Calculations on TiCoRuGe [F-43m] with r²SCAN yield an energy of formation of -0.5 eV/atom.